{"compound": "diffusion of the Al self-interstitial along the coincidence interface of Al-terminated θ-CuAl2(001) with TiN(001)", "system": "matched at 1:4 surface cells, rotated by 0°, TiN strained by 0.3% and 0.3%", "method": "r²SCAN", "remark": "this method missed its lab check; an idealized interface; the defect's lowest form includes an antisite, and might come apart", "segregation energy relative to the same defect in bulk CuAl2 (negative = favourable) [eV]": -1.04}
{"compound": "diffusion of the Al vacancy along the (211) twin boundary in θ-CuAl2", "method": "r²SCAN", "remark": "not checked against measurements", "segregation energy relative to the same defect in bulk CuAl2 (negative = favourable) [eV]": -0.56}